Ca4MgAg (space group P4/mmm), cadmium at the silver position (CdAg), 1 of 4 replaced
functional: hybrid DFT (HSE06)
D(E) averaged from about 0.4 eV below to about 0.4 eV above E_F: 0.751 states/eV per atom

cubic perovskite BaNbO3 (space group Pm-3m), manganese at the niobium position (MnNb), 25% Mn substitution
functional: PBEsol+SOC
D(E) averaged from about 0.4 eV below to about 0.4 eV above E_F: 0.265 states/eV per atom
total spin magnetic moment of the cell: 3.943 μ_B
maximum local spin moment: 4.252 μ_B
magnitude of the largest atomic orbital magnetic moment: 0.014 μ_B

FeCoNi (space group Pnma)
functional: DFT (r2SCAN)
D(E) averaged from about 0.4 eV below to about 0.4 eV above E_F: 0.920 states/eV per atom
electron spin polarization in an energy window around E_F: -71.30 %
maximum local spin moment: 2.956 μ_B

NiAgAl2 (space group Fm-3m)
functional: HSE03
D(E) averaged from about 0.4 eV below to about 0.4 eV above E_F: 0.209 states/eV per atom
enthalpy of mixing ΔH_mix from the Pm-3m end members NiAl and AgAl: 39.42 meV/atom